formula & case & theory & harmonic frequency of the guest's 7th highest mode (frozen sheet) [cm⁻¹] & harmonic frequency of the guest's 8th highest mode (frozen sheet) [cm⁻¹] & harmonic frequency of the guest's 9th highest mode (frozen sheet) [cm⁻¹] & harmonic frequency of the guest's 10th highest mode (frozen sheet) [cm⁻¹] & harmonic frequency of the guest's 11th highest mode (frozen sheet) [cm⁻¹] & imaginary wavenumber along the reaction path (frozen sheet) [cm⁻¹] \\
\hline
free-standing h-BN monolayer with one NH3 molecule on it and a four-atom pore (one N and its three neighbours removed) whose 6 edge atoms are replaced by O & at the transition state for permeation & r2SCAN+rVV10 & 472 & 460 & 409 & 327 & 317 & 165 \\